Calculated properties

Calculations on Pu₂CuTlSe₄ (Cmcm, #63) with r2SCAN+rVV10 yield a theoretical electronic band gap of 0.45 eV.

Calculations on InCdRbBr₆ (P312, #149) with hybrid DFT (HSE06) yield a theoretical electronic band gap of 3.89 eV.